Computed values

compound, symmetry, functional, result
InPF6, R-3m, r2SCAN shifted to the HSE06 gap, static index of refraction (electronic only) 1.55; high-frequency dielectric constant ε∞ 2.42; RI at 589 nm 1.58; birefringence Δn at long wavelengths 0.010; refractive-index anisotropy at 589 nm 0.013; Abbe number 34
VIBr3, Pmn2_1, r2SCAN+U+rVV10 shifted to the HSE06 gap, static index of refraction (electronic only) 2.14; high-frequency dielectric constant ε∞ 4.57; RI at 589 nm 2.15; birefringence Δn at long wavelengths 0.143; refractive-index anisotropy at 589 nm 0.566; direct absorption edge (α = 1 μm⁻¹) 1.76 eV
RhGeSbO6, P-31c, r2SCAN shifted to the HSE06 gap, static index of refraction (electronic only) 2.23; high-frequency dielectric constant ε∞ 4.97; RI at 589 nm 2.32; birefringence Δn at long wavelengths 0.048; refractive-index anisotropy at 589 nm 0.036; Abbe number 16
antiperovskite K3OBr, -, r2SCAN+rVV10 shifted to the HSE06 gap, static index of refraction (electronic only) 1.64; high-frequency dielectric constant ε∞ 2.70; RI at 589 nm 1.73; direct absorption edge (α = 1 μm⁻¹) 2.23 eV; calculated absorption edge offset above Eg 0.03 eV; direct absorption edge (α = 10 μm⁻¹) 5.46 eV